Simulation summary

gas-phase ion-pair formation e⁻ + 4-ClC6H4NH2 → C6H4Cl⁺ (SMILES Clc1cc[c]cc1) + NH2⁻ + e⁻, parent molecule: 4-chloroaniline by CCSD(T)//ωB97X-D3(BJ) (remark: not checked against measurements) => thermochemical threshold at 0 K 12.23 eV